Computed values

Zn3ZrTi2N6 (space group P31m) was studied in DFT-PBEsol, where its average ε_∞ equals 10.96 and its directionally averaged long-wavelength refractive index equals 3.310.

SrInAlSe4 (space group P4/nbm) was studied in DFT-r2SCAN, where its average ε_∞ equals 5.465, its directionally averaged long-wavelength refractive index equals 2.338 and its signed birefringence (n_ε − n_ω) equals 0.283.